the aqueous cleavage of the Si-As bond of SiF3-AsH2 (a cluster model of arsenic-doped silicon) by water, 3 further explicit waters, in pure water, associative path by LC-ωPBE-D3(BJ)/SMD//B3LYP-D4 (remark: this method missed its lab check; the change with temperature is unreliable) => lg(k/s⁻¹) per bond from Eyring theory in pure H2O at 80 °C 5.4, lg(k/s⁻¹) per bond from Eyring theory in pure H2O at 160 °C 5.3